Computed values

Formula & Symmetry & System & Method & Remark & Result \\
\hline
NaLiH2 & P4/mmm & - & GGA-PBEsol & - & volume per atom 11.1 Å3/atom \\
zinc-blende AlAs & F-43m & neutral As vacancy, 32-atom cell, Al-rich & MACE-MPA-0 (machine-learned potential) & - & E_form 2.44 eV \\
Sc2YN3(110) & I4/mmm, no. 139 & slab thickness = 6.9 Å & GGA-PBEsol & - & electron affinity (EA) 3.18 eV \\
ZrOS & P3m1 & sheet, 2 layers & LDA & doubtful & E_vac − E_VBM 3.56 eV \\
Zn3STe2(100) & I-4m2, no. 119 & slab thickness = 6.3 Å & GGA-PBE & - & computed bandgap 1.38 eV \\
ordered Sn0.5Ge0.5O2(001) & P-42_1m, no. 113 & slab thickness = 6.1 Å & GGA-PBEsol & doubtful & specific surface energy 1.17 J/m² \\
ordered VTa0.5Nb0.5As2Br2 & - & freestanding sheet & optB86b-vdW & doubtful: it includes the strain energy of another functional's geometry & ΔHf -0.36 eV per atom \\
PtSb2(10-10) & P-3m1, no. 164 & slab thickness = 6.9 Å & GGA-PBE & - & specific surface energy 0.59 J/m² \\